Calculated properties

| compound | symmetry | case | theory | remark | result | lab value |
|---|---|---|---|---|---|---|
| LiNiOS | P3m1, No. 156 | - | DFT-PBE | - | N(E) within ~0.2 eV of E$_F$ 0.533 states/eV per atom; mean Fermi velocity ⟨v$_F$⟩ 3.045 10⁵ m/s | - |
| WPI | P6$_3$mc, No. 186 | - | PBE+D3(BJ) | - | N(E) within ~0.2 eV of E$_F$ 0.223 states/eV per atom; arithmetic mean of the Voigt and Reuss shear moduli 64.05 GPa; Hill Young's modulus E$_H$ 150.2 GPa; elastic stiffness constant C$_{11}$ 186.3 GPa; elastic stiffness constant C$_{12}$ 36.50 GPa; elastic stiffness constant C$_{13}$ 23.01 GPa | - |
| IrCoCdSi | P4mm, No. 99 | (110) surface plane, thickness t = 6.0 Å | optB88-vdW | - | N(E) within ~0.2 eV of E$_F$ 0.868 states/eV per atom; spin polarization near the Fermi level -28.16 %; largest local magnetic moment (spin contribution) 0.641 μB | - |
| α-CTa$_2$ | P$\bar{3}$m1, No. 164 | (11$\bar{2}$0) surface plane, thickness t = 6.2 Å | DFT-PBEsol | - | N(E) within ~0.2 eV of E$_F$ 0.959 states/eV per atom | - |
| Hf3Ge2 | P4/mbm | - | DFT (LDA) | - | N(E) within ~0.2 eV of E$_F$ 0.704 states/eV per atom | - |
| CrMnB$_8$ | C2/m, No. 12 | (100) surface plane, thickness t = 8.1 Å | r2SCAN+rVV10 | - | N(E) within ~0.2 eV of E$_F$ 0.229 states/eV per atom | - |
| L10 PdAu | P4/mmm, No. 123 | (110) surface plane, thickness t = 6.0 Å | DFT-PBEsol | doubtful | N(E) within ~0.2 eV of E$_F$ 1.111 states/eV per atom | - |
| Ga | Cmce | (010) surface, 3.9 Å film | PBE+rVV10L | doubtful | N(E) within ~0.2 eV of E$_F$ 0.372 states/eV per atom | - |
| TaNbRu$_2$ | P4/mmm, No. 123 | - | DFT-PBE | - | N(E) within ~0.2 eV of E$_F$ 0.867 states/eV per atom; mean Fermi velocity ⟨v$_F$⟩ 3.973 10⁵ m/s; arithmetic mean of the Voigt and Reuss shear moduli 82.34 GPa; Hill Young's modulus E$_H$ 221.1 GPa; elastic stiffness constant C$_{11}$ 397.4 GPa; elastic stiffness constant C$_{12}$ 138.8 GPa | - |
| Mn$_3$Zn$_2$Al | P4/mmm, No. 123 | (110) surface plane, thickness t = 5.8 Å | AM05 | - | N(E) within ~0.2 eV of E$_F$ 0.777 states/eV per atom; spin polarization near the Fermi level -34.77 %; largest local magnetic moment (spin contribution) 3.683 μB | - |
| AuCu | - | slab model of the (110) surface, roughly 10 Å in thickness, outermost Au sites occupied by Ti | DFT-PBEsol | doubtful | N(E) within ~0.2 eV of E$_F$ 0.989 states/eV per atom | - |
| MnZn$_3$ | P6$_3$/mmc, No. 194 | - | DFT-PBE | - | N(E) within ~0.2 eV of E$_F$ 0.435 states/eV per atom; spin polarization near the Fermi level -23.81 %; largest local magnetic moment (spin contribution) 3.257 μB | MnZn3 (α): ordered moment 2.5 μB (for Mn, neutron diffraction) |
| MnP-type zirconium monotelluride | - | (001) surface plane, thickness t = 14.1 Å | DFT-PBEsol | - | N(E) within ~0.2 eV of E$_F$ 0.818 states/eV per atom | - |
| CoCuAl2 | P4/mmm | - | PW91 | - | N(E) within ~0.2 eV of E$_F$ 0.415 states/eV per atom; mean Fermi velocity ⟨v$_F$⟩ 5.022 10⁵ m/s; spin polarization near the Fermi level 3.80 %; largest local magnetic moment (spin contribution) 0.374 μB | - |
| tungsten digermanide | I4/mmm, No. 139 | (110) surface plane, thickness t = 7.0 Å | DFT-PBE | - | N(E) within ~0.2 eV of E$_F$ 0.632 states/eV per atom | - |
| silver | - | slab model of the (0001) surface, thickness ≈ 7 Å | WC | - | N(E) within ~0.2 eV of E$_F$ 0.299 states/eV per atom | - |
| PtNiGeSi | P2$_1$/m, No. 11 | (010) surface plane, thickness t = 7.1 Å | DFT (LDA) | - | N(E) within ~0.2 eV of E$_F$ 0.522 states/eV per atom | - |
| dhcp Co | P63/mmc | - | DFT-PBEsol | - | N(E) within ~0.2 eV of E$_F$ 0.909 states/eV per atom; mean Fermi velocity ⟨v$_F$⟩ 3.276 10⁵ m/s; spin polarization near the Fermi level -64.77 %; largest local magnetic moment (spin contribution) 1.593 μB | Co (phase not stated): ordered moment 1.71 μB (for Co, net of 3d and 4s parts, neutron diffraction) |
| VPtSi | - | slab model of the (110) surface, slab thickness of about 8 Å, surface indexed in the ordered cell | vdW-DF-C09 | - | N(E) within ~0.2 eV of E$_F$ 0.874 states/eV per atom; spin polarization near the Fermi level 24.14 %; largest local magnetic moment (spin contribution) 1.722 μB | - |
| VTaC$_2$ | R$\bar{3}$m, No. 166 | (10$\bar{1}$0) surface plane, thickness t = 4.4 Å | DFT (LDA) | - | N(E) within ~0.2 eV of E$_F$ 0.614 states/eV per atom | - |
| diniobium carbide | P$\bar{3}$m1, No. 164 | - | DFT-PBE | - | N(E) within ~0.2 eV of E$_F$ 0.461 states/eV per atom | - |
| rock-salt indium nitride | Fm$\bar{3}$m, No. 225 | - | DFT-PBE | doubtful | N(E) within ~0.2 eV of E$_F$ 0.008 states/eV per atom | - |
| HfTiN | Cmmm | (010) surface, 3.7 Å film | DFT-PBEsol | - | N(E) within ~0.2 eV of E$_F$ 0.971 states/eV per atom | - |
| HfMoN$_2$ | P$\bar{6}$m2, No. 187 | (11$\bar{2}$0) surface plane, thickness t = 3.6 Å | DFT-PBEsol | - | N(E) within ~0.2 eV of E$_F$ 0.578 states/eV per atom | - |